First-principles data

[HSE06] GeMoO2 in P2/c: calculated band gap = 0.00 eV
[HSE06] Na2ZnSi2O6 in Fdd2: calculated band gap = 5.89 eV